Simulation summary

At the HISS level, vacant O site near the boundary between Al₂O₃ and Al₀.₂₅Ga₀.₇₅N(0001) (interface 1, Al₀.₂₅Ga₀.₇₅N (0001) (Ga face)/amorphous Al₂O₃, d = 2.7 Å into the Al₂O₃, site bonded to 4 Al atoms) (remark: one site in one model; one charge is only metastable; not converged with the cell's size; a lower structure may be missing; the same calculation in HSE06 missed its lab check) shows a (+2/+1) charge transition level above the VBM of Al₀.₂₅Ga₀.₇₅N of 4.85 eV.